DFT results

Formula  Symmetry  Functional  Lowest q = 0 optical phonon frequency ν_opt (minus sign if imaginary) [cm-1]
AgY₃Mg₂  P4/mmm  HSE  73.47
TiRbFrCl₆  F4̄3m  PET-MAD-S 1.6 (machine-learned potential)  51.07
ScSn  Cmcm  PET-OMat-S (machine-learned potential)  63.26
CdSbSe₃  R3̄  MACE-MPA-0+D3(BJ) (machine-learned potential)  34.55